First-principles data

Within HSE06, BaZrN2 (P4/nmm) (remark: with a line 87% as strong at 586 cm⁻¹) is found to have a position of the strongest Raman peak above 50 cm⁻¹ (HSE06) of 727 cm-1.